Computed values

A (100)-oriented film of Fe₇Ni₃ (approx. thickness: 13 Å, orientation: {110} (parent cubic basis), substitution: Mn for outermost Fe) was studied in HSE06 hybrid DFT, where its WF equals 4.0 eV.

The (010) surface of Pd4Te (Fdd2) (13.2 Å film) was studied in vdW-DF-cx, where its WF equals 4.6 eV.

Within DFT (PBEsol), the (001) orthorhombic La₅YIn₆ surface (No. 71) (thickness t = 8.2 Å) is found to have a WF of 3.2 eV.

Within DFT (PBEsol), the (100) tetragonal BaFeP surface (No. 129) (thickness t = 13.3 Å) is found to have a WF of 2.7 eV.

the (101) tetragonal CaCo₂Sb₂ surface (No. 139) (thickness t = 11.8 Å) was studied in DFT (PBEsol) (remark: doubtful), where its WF equals 4.5 eV.

The (110) surface of DyH2 (Fm-3m) (3.7 Å film) was studied in DFT (PBEsol), where its WF equals 2.4 eV.

Within DFT (PBEsol), a (110)-oriented film of Pd₂AuZn (thickness: approx. 9 Å) is found to have a WF of 5.1 eV.

The (111) surface of Mg6Ga2N (Fm-3m) (5.0 Å film) was studied in rev-vdW-DF2, where its WF equals 4.0 eV.